GAM predicts that Mo3 Nb3 Pt2 (space group R32) (remark: doubtful: it includes the strain energy of another functional's geometry) has an energy of mixing from Mo3Pt and Nb3Pt in the Pm-3n structure of -1.747 meV/atom.